Computed values

| Formula | Space group | System | Method | Result |
|---|---|---|---|---|
| monoclinic Nb<sub>2</sub>NiSi<sub>2</sub> | C2/m | - | r2SCAN | ρλ figure of merit along the worst transport axis 50.2 ×10⁻¹⁶ Ω m² |
| hexagonal Ba<sub>2</sub>Cd<sub>2</sub>As<sub>2</sub>O | P6<sub>3</sub>/mmc | - | r2SCAN+rVV10 shifted to the HSE06 gap | ordinary refractive index at 589 nm 3.67; refractive index n in the crystallographic c direction at λ = 589 nm 2.96 |
| orthorhombic Zr<sub>2</sub>TaRu<sub>3</sub> | Cmmm | - | r2SCAN | shortest Ta–Ru bond length 2.72 Å; shortest Zr–Ru bond length 2.77 Å |
| monoclinic Nb<sub>2</sub>NiTe<sub>2</sub>Se<sub>4</sub> | C2/m | - | r2SCAN+rVV10 | reflectance at 450 nm 38 %; reflectance at 550 nm 35 %; reflectance at 633 nm 38 %; reflectance at 650 nm 38 % |
| monoclinic KNiAl<sub>2</sub>(PO<sub>4</sub>)<sub>3</sub>·2H<sub>2</sub>O | C2/c | - | r2SCAN+U | K/G 2.08; v<sub>l</sub> 6.94 km/s; S-wave velocity V<sub>S</sub> 3.76 km/s; v<sub>m</sub> 4.19 km/s; Debye temp. 563 K; κ<sub>ph</sub>,min 1.6 W m-1 K-1 |
| cubic MgIrPdZn | F-43m | - | r2SCAN | Fermi-level density of states g(E<sub>F</sub>) in the presence of SOC 0.33 per eV per atom |
| Hf10Sn7 | P-31m | 119Sn Mössbauer spectrum | r2SCAN | mean IS (vs. CaSnO<sub>3</sub> or SnO<sub>2</sub>) 1.65 mm/s |
| monoclinic double perovskite Sr<sub>2</sub>GdTaO<sub>6</sub> | - | - | r2SCAN | N<sub>v</sub> at 300 K 1.3e+20 per cm³; spacing between the uppermost valence band and the next one of like spin 0.00 eV; separation of the valence-band edges of the two spin channels 0.23 eV |
| orthorhombic CuScSnTe<sub>2</sub>Se | Cmcm | - | r2SCAN | hole effective mass along c 0.42 m_e; hole effective mass along b 0.58 m_e; a-axis hole effective mass 0.73 m_e |
| monoclinic K<sub>2</sub>Mo<sub>2</sub>O<sub>7</sub> | C2/m | - | r2SCAN | average Bader charge of K 0.89 e; average Bader charge of Mo 2.71 e; average Bader charge of O -1.03 e |
| rhombohedral Zr<sub>2</sub>BBr<sub>2</sub> | R-3m | - | r2SCAN+rVV10 | volume 21 Å3/atom |
| trigonal Cs<sub>3</sub>AgMg<sub>2</sub>Br<sub>8</sub> | P-3m1 | - | r2SCAN+rVV10 | shortest Mg–Br bond length 2.43 Å; shortest Ag–Br bond length 2.84 Å; shortest Cs–Br bond length 3.44 Å |